First-principles data

Crystal  Space group  Case  Theory  Remark  ²⁹Si A-tensor principal component of least magnitude [MHz]  Middle principal silicon-29 HFC value by magnitude [MHz]  Largest-magnitude principal component of A(²⁹Si) [MHz]
diamond cubic Si  Fd-3m  Ge on Si's site next to interstitial C, charge -1, spin 1/2, about Cs symmetry, nucleus: Si with 4 Si at 2.36 to 2.43 Å, 5.72 Å from the atom with the most spin  HSE06  the isotropic part lacks core polarization  -68.0  -68.4  -79.4